Simulation summary

When GaPtYb (Pnma, orthorhombic) is calculated with DFT (r2SCAN), the reflectivity (450 nm) is 49 %, the reflectivity (550 nm) is 48 %, the reflectivity (633 nm) is 56 % and the reflectivity (650 nm) is 59 %.

We ran DFT (r2SCAN) on NiTmGe (Pnma, orthorhombic) and found that its reflectivity (450 nm) is 40 %, its reflectivity (550 nm) is 45 %, its reflectivity (633 nm) is 49 % and its reflectivity (650 nm) is 49 %.

When EuCrAmSnO6 (F-43m) is calculated with r²SCAN+U, the reflectivity (450 nm) is 17 %, the reflectivity (550 nm) is 16 %, the reflectivity (633 nm) is 15 % and the reflectivity (650 nm) is 14 %.

When La2Ir3CuGe4 (P-4m2) is calculated with DFT (r2SCAN), the reflectivity (450 nm) is 39 %, the reflectivity (550 nm) is 47 %, the reflectivity (633 nm) is 53 % and the reflectivity (650 nm) is 55 %.

When Pt3In2Sn2 (C2/m) is calculated with DFT (r2SCAN), the reflectivity (450 nm) is 50 %, the reflectivity (550 nm) is 51 %, the reflectivity (633 nm) is 58 % and the reflectivity (650 nm) is 59 %.

We ran DFT (r2SCAN) on In2Au10Sr (Fmmm, orthorhombic) and found that its reflectivity (450 nm) is 60 %, its reflectivity (550 nm) is 74 %, its reflectivity (633 nm) is 76 % and its reflectivity (650 nm) is 77 %.

When Al6Au12Ag (R-3, rhombohedral) is calculated with DFT (r2SCAN), the reflectivity (450 nm) is 66 %, the reflectivity (550 nm) is 69 %, the reflectivity (633 nm) is 71 % and the reflectivity (650 nm) is 72 %.

When Au4SrBa (P6/mmm, hexagonal) is calculated with DFT (r2SCAN), the reflectivity (450 nm) is 38 %, the reflectivity (550 nm) is 47 %, the reflectivity (633 nm) is 45 % and the reflectivity (650 nm) is 44 %.

We ran DFT (r2SCAN) on IrNi4Co4 (I4/mmm, tetragonal) and found that its reflectivity (450 nm) is 64 %, its reflectivity (550 nm) is 65 %, its reflectivity (633 nm) is 68 % and its reflectivity (650 nm) is 69 %.

We ran DFT (r2SCAN) on ZnRu2Cr (P4/mmm, tetragonal) and found that its reflectivity (450 nm) is 63 %, its reflectivity (550 nm) is 61 %, its reflectivity (633 nm) is 66 % and its reflectivity (650 nm) is 66 %.

We ran DFT (r2SCAN) on Sn4Pd2Ir (R-3m, rhombohedral) and found that its reflectivity (450 nm) is 58 %, its reflectivity (550 nm) is 57 %, its reflectivity (633 nm) is 52 % and its reflectivity (650 nm) is 52 %.

When NiCa6Sr2 (Fm-3m, cubic) is calculated with DFT (r2SCAN), the reflectivity (450 nm) is 60 %, the reflectivity (550 nm) is 69 %, the reflectivity (633 nm) is 68 % and the reflectivity (650 nm) is 68 %.